Calculated properties

Task: estimate the DFT-r2SCAN result for LaTaO₄ (lanthanum tantalate) [Cmc2₁] (remark: doubtful).
Answer: directional harmonic mean hole mass ⟨1/mh*⟩⁻¹ 2.546 m₀

Q: What does DFT-r2SCAN give for wolframite-type indium vanadate [P2/c] ((001) plane strained biaxially by +0.8%)?
A: The directional harmonic mean hole mass ⟨1/mh*⟩⁻¹ is 1.270 m₀, the E(ε) − E(0) is 1.052 meV atom⁻¹ and the direction-averaged in-plane stress σip (positive for tension) is 2.197 GPa.